First-principles data

α-quartz SiO2(0001) with 9.7 F per nm², etch step (*O)2SiF2 + HF(g) + HF(g) → (*O)SiF3 + *OH + HF(g) (HF breaking the Si-O back bond, with a second HF as the proton's relay), 1.44 nm² cell
functional: HSE06-D3(BJ)//r2SCAN+rVV10 with a CCSD(T) cluster correction
remark: r2SCAN+rVV10 missed its lab check on barriers
barrier height ΔE‡ above the adsorbed pre-reaction complex: 1.26 eV
energy of the transition state with respect to the infinitely separated reactants: 0.79 eV
reverse barrier from the adsorbed products: 0.99 eV